Calculated properties

RS-DDH gives monoclinic Y$_{2}$I$_{2}$Cl (#12) a computed widest band gap in the vicinity of the Fermi level of 1.169 eV and a computed electronic gap between occupied and empty levels of 1.169 eV.
DFT-HSE06 predicts that a substitutional Sb impurity at the S site in monoclinic K$_{2}$MoO$_{2}$S$_{2}$ (#15) (1/8 substitution) (remark: doubtful: a missing or small moment may come from starting with too little spin, or none) has a computed widest band gap in the vicinity of the Fermi level of 0.926 eV, a computed electronic gap between occupied and empty levels of 0.000 eV, a total spin moment per cell of 0.000 Bohr magnetons and a largest local spin magnetic moment μ$_{spin}$ of 0.000 Bohr magnetons.